Calculated properties

YPo (Fm-3m)
functional: DFT-PBEsol
heat of formation: -0.99 eV atom⁻¹

Ni4Au2Sn7 (C2/m)
functional: optPBE-vdW
remark: doubtful: it includes the strain energy of another functional's geometry
heat of formation: -0.16 eV atom⁻¹

AuAg4 (I4/mmm)
functional: r2SCAN+SOC
remark: doubtful: it includes the strain energy of another functional's geometry
heat of formation: -0.03 eV atom⁻¹

Al4Ti3O12 (R-3)
functional: DFT-HSE06
heat of formation: -3.15 eV atom⁻¹

Pd2InSb (P2_1/c)
functional: DFT-r2SCAN
heat of formation: -0.51 eV atom⁻¹

B4AlSb2PAs2 (Imm2)
functional: DFT-PBEsol
heat of formation: 0.14 eV atom⁻¹

LaY4GaSe4 (Cm)
functional: PET-OMAD-S (machine-learned potential)
heat of formation: -1.65 eV atom⁻¹

La2Au4CuGa3 (P-4m2)
functional: PET-OMAD-S (machine-learned potential)
heat of formation: -0.61 eV atom⁻¹

NbWB (Cmcm)
functional: BEEF-vdW
remark: doubtful: it includes the strain energy of another functional's geometry
heat of formation: -0.53 eV atom⁻¹

Rh2B (Pnma)
functional: DFT-r2SCAN
heat of formation: -0.23 eV atom⁻¹

V12Al3Sn (Fm-3)
functional: SevenNet-l3i5 (machine-learned potential)
heat of formation: -0.13 eV atom⁻¹

Na2AgAsS4 (Pmn2_1)
functional: revTPSS
remark: doubtful: it includes the strain energy of another functional's geometry
heat of formation: -0.50 eV atom⁻¹

HgSb2 (I4_1/amd)
functional: PET-OMat-S (machine-learned potential)
heat of formation: 0.12 eV atom⁻¹

Hf2MnO3 (P-62c)
functional: SOGGA11
heat of formation: -1.92 eV atom⁻¹

V8Mo4Cr (C2/m)
functional: DFT-HSE06
remark: doubtful: it includes the strain energy of another functional's geometry
heat of formation: -0.01 eV atom⁻¹

NaCaP (F-43m)
functional: DFT-HSE06
heat of formation: -0.91 eV atom⁻¹

TaMoRh8 (Cmmm)
functional: AM05
remark: doubtful: it includes the strain energy of another functional's geometry
heat of formation: -0.13 eV atom⁻¹

ordered InSe0.75S0.25 (P2/m)
functional: DFT (LDA)
remark: doubtful: it includes the strain energy of another functional's geometry
heat of formation: -0.49 eV atom⁻¹

WCrB (Pnma)
functional: r2SCAN+rVV10
heat of formation: -0.31 eV atom⁻¹

NbV2W9 (Immm)
functional: BLYP
remark: doubtful: it includes the strain energy of another functional's geometry
heat of formation: -0.05 eV atom⁻¹

YWN3 (C2/c)
functional: SevenNet-l3i5 (machine-learned potential)
heat of formation: -1.04 eV atom⁻¹

Y8C2BiSb3 (Amm2)
functional: DFT-PBEsol
heat of formation: -0.84 eV atom⁻¹

PdAs2O6 (palladium(II) metaarsenate) (P-31m)
functional: DFT-PBEsol
remark: doubtful: two programs disagree under PBEsol
heat of formation: -0.93 eV atom⁻¹

HT-TiPtGe (Pnma)
functional: DFT-r2SCAN
heat of formation: -0.85 eV atom⁻¹

ordered Zr3Se1.5S0.5 (Amm2)
functional: PET-MAD-S 1.6 (machine-learned potential)
heat of formation: -1.27 eV atom⁻¹

Rb2SrSn2Se4 (C2/m)
functional: DFT-PBEsol
heat of formation: -1.06 eV atom⁻¹

TaMnRuGa (F-43m)
functional: DFT-HSE06
remark: doubtful: it includes the strain energy of another functional's geometry
heat of formation: -0.11 eV atom⁻¹

La6In2GaGe (F222)
functional: DFT-r2SCAN
heat of formation: -0.63 eV atom⁻¹

Hf4AuSnN2 (P-6m2)
functional: optPBE-vdW
remark: doubtful: it includes the strain energy of another functional's geometry
heat of formation: -1.12 eV atom⁻¹

Ta2NbMoTe8 (Imm2)
functional: SOGGA11
remark: doubtful: it includes the strain energy of another functional's geometry
heat of formation: -0.45 eV atom⁻¹

ZrPdAg (I4mm)
functional: MACE-MPA-0 (machine-learned potential)
heat of formation: -0.47 eV atom⁻¹

SrRh2 (P6_3/mmc)
functional: r2SCAN+SOC
remark: doubtful: it includes the strain energy of another functional's geometry
heat of formation: -0.26 eV atom⁻¹